| Formula | Space group | Functional | Result |
|---|---|---|---|
| tetragonal SnLaCa | No. 129 | DFT (r2SCAN) | sizes of spin moments (with spin-orbit coupling, La) 0.26 μB; net spin moment (with spin-orbit coupling) 1.02 μB per formula unit |
| tetragonal MoTi₂Mg | No. 123 | DFT (r2SCAN) | formation energy -0.02 eV per atom |